DFT results

r2SCAN predicts that CsRb2YF6 (R3) has a formation energy from the elements of -3.6 eV/atom. r2SCAN gives SrNiIr (Imma) a formation energy from the elements of -0.2 eV/atom.